First-principles data

Y2Pt5Si2 in P4/mmm; WC; computed VBM–CBM gap: 0.00 eV
barium boride BaB6 in Pm-3m; optB88-vdW; Voigt–Reuss–Hill shear modulus: 130.3 GPa; Young's modulus E in the Hill approximation: 300.5 GPa; elastic tensor component C11: 373.2 GPa; elastic tensor component C12: 30.02 GPa; elastic tensor component C44: 108.2 GPa; Hill-averaged Poisson ratio: 0.153; vs measured: Young's modulus 385.4 GPa (293 K)